Computed values

formula  space group  case  functional  result
BaAg2ZnSi  Imm2  -  r2SCAN  volume 22.6 Å^3/atom
LaYMnRh2  Pmmn  SL with (m, n) = (2, 2)  PET-OMat-S (machine-learned potential)  heat of formation -0.54 eV atom⁻¹
MnCrB2  I-4m2  SL with (m, n) = (1, 1)  PBEsol  ρ_calc 6.611 g/cc; average nearest-neighbour interatomic distance 1.960 Å; length of lattice vector a 2.908 Å; c-axis length 15.27 Å; average bond length from Cr to its 7 closest atoms 2.185 Å; average bond length from Mn to its 7 closest atoms 2.131 Å
CsKRuI6  F-43m  SL with (m, n) = (1, 1)  r²SCAN-L  net spin moment 0.22 μB per atom
LuOBr  -  sheet  rVV10  heat of formation -3.06 eV atom⁻¹
La2Ni2SnSiN2  P2_1/m  SL with (m, n) = (2, 2)  HSE06  heat of formation -0.91 eV atom⁻¹
Ta4W2TiAl  P4/mmm  SL with (m, n) = (2, 2)  LDA  theoretical Eg 0.00 eV
La2Au8InAg  P-4m2  SL with (m, n) = (1, 1)  HSE06  heat of formation -0.51 eV atom⁻¹
Y6PdPtZn4  Pmmm  SL with (m, n) = (1, 1)  WC  density of states N(E) averaged over approximately EF ± 0.4 eV 0.694 states/eV per atom
chalcopyrite CuBS2  -  -  PBEsol  lowest photon energy hν with α ≥ 10 μm⁻¹ 2.945 eV; R(589 nm) 29.23 %; index of refraction at 589 nm 3.354; k at 589 nm 0.012; index of refraction at 193 nm 2.581; k at 193 nm 1.238
ScNbN2  R3m  -  r2SCAN  volume 11.0 Å^3/atom
Th2SnPbS6  P-1  2 + 2 superlattice  HSE06  theoretical Eg 1.76 eV